First-principles data

Within HSE06, a missing gallium atom neighboring germanium replacing gallium in alpha-GaN (charge -1, spin 1/2, about Cs symmetry, nucleus: Ga with 4 N at 1.92 to 1.97 Å, 1.92 Å from the atom with the most spin) (remark: the isotropic part lacks core polarization) is found to have a gallium-69 contact hyperfine constant of -98.1 MHz and a b(⁶⁹Ga) (axial hf term, A∥ = a + 2b) of 1.06 MHz.